Computed values

Task: estimate the LDA result for Cd3Zn2S3Te2 (I-4m2).
Answer: CBM effective mass 0.06 m₀

Q: What does r²SCAN give for rhombohedral Bi3 Ir4 Sb1 Se4 (R3)?
A: The CBM effective mass is 0.31 m₀.

Q: What does HSEsol give for a sheet of GdSI (Pmmn) (2 layers)?
A: The CBM effective mass is 0.54 m₀.

Q: What does rev-vdW-DF2 give for orthorhombic S2 Se1 Te1 W2 (Imm2) (remark: doubtful: the gap is so narrow that the bands may be inverted)?
A: The CBM effective mass is 0.43 m₀.

Q: What does r2SCAN+rVV10 give for triclinic Au2 N4 Se1 Te1 (P1)?
A: The CBM effective mass is 0.78 m₀.

Q: What does r2SCAN-L give for InGa3Al8As12 (Cm) (remark: doubtful)?
A: The CBM effective mass is 0.11 m₀.

Task: estimate the r2SCAN+D3(BJ) result for a 2D sheet of rhombohedral Mg1 P1 Se3 (R-3) (2-layer-thick film) (remark: doubtful: two programs disagree under rVV10).
Answer: CBM effective mass 0.42 m₀

Task: estimate the rev-vdW-DF2 result for a sheet of Sn2PtSe6 (R-3) (2 layers) (remark: doubtful: two programs disagree under rev-vdW-DF2).
Answer: CBM effective mass 1.03 m₀

Q: What does r²SCAN give for CdCo2F6 (P-31m) (remark: doubtful: two programs disagree under PBEsol)?
A: The CBM effective mass is 0.49 m₀.

Task: estimate the LDA result for tetragonal Cl4 Cs2 F2 Ge1 (I4/mmm).
Answer: CBM effective mass 0.80 m₀

Task: estimate the PBEsol result for tetragonal Cl4 Cs2 I2 Te1 (I4/mmm).
Answer: CBM effective mass 0.36 m₀

Task: estimate the mBJ result for chalcopyrite BeGeAs2.
Answer: CBM effective mass 0.35 m₀

Q: What does HSE06 give for trigonal K2 Nb3 O9 Rb1 (P3m1)?
A: The CBM effective mass is 0.92 m₀.

Q: What does GLLB-SC give for triclinic Cl2 Pt1 Te1 (P-1)?
A: The CBM effective mass is 0.65 m₀.

Task: estimate the r2SCAN+D3(BJ) result for a 2D sheet of CdCl2-type magnesium chloride (4-layer-thick film).
Answer: CBM effective mass 0.36 m₀

Q: What does r²SCAN give for orthorhombic Bi1 Ga2 O8 Sb1 (Cmmm)?
A: The CBM effective mass is 0.17 m₀.

Task: estimate the MS-PBEl result for monoclinic As2 Bi2 Ca1 O12 Pb1 (C2).
Answer: CBM effective mass 0.68 m₀

Task: estimate the r²SCAN result for monoclinic Ba4 Mg3 Si4 Sr1 (Pm) (remark: doubtful: the gap is so narrow that the bands may be inverted).
Answer: CBM effective mass 0.40 m₀

Q: What does PBEsol+D3(BJ) give for a 2D sheet of monoclinic Ga2 In2 S1 Se3 (Pm) (2-layer-thick film)?
A: The CBM effective mass is 0.18 m₀.

Q: What does TM give for orthorhombic La1 N2 O1 Ta1 (Pbcm)?
A: The CBM effective mass is 0.74 m₀.

Task: estimate the PBEsol result for orthorhombic F5 In1 Ti1 (Imm2) (remark: doubtful).
Answer: CBM effective mass 3.07 m₀

Task: estimate the PBEsol result for orthorhombic Bi1 Mg1 P1 Sr2 (Cmc21).
Answer: CBM effective mass 0.13 m₀

Task: estimate the r2SCAN+D4 result for orthorhombic F1 H3 K2 Mg1 (Immm).
Answer: CBM effective mass 0.54 m₀

Q: What does r2SCAN+rVV10 give for La2Ni2O5 (P42/m)?
A: The CBM effective mass is 2.12 m₀.